Formula	Case	Functional	Remark	Result
Rh(CH2CHCH2)2 on N-precovered Rh(111) (3.8 N/nm²)	lateral cell area: 1.57 nm²	rev-vdW-DF2	this method missed its lab check on clean surfaces	formation energy referenced to solid Rh and gas-phase CH4 and H2 5.16 eV
CH3O on CH3-precovered Ru(0001) (5.9 CH3/nm²)	lateral cell area: 1.02 nm²	RPBE//rev-vdW-DF2	the same calculation in rev-vdW-DF2 missed its lab check on clean surfaces	E_form (ref. CH4(g), H2O(g), H2(g)) 1.49 eV; change in adsorption energy relative to the clean surface (positive = weaker binding) 0.31 eV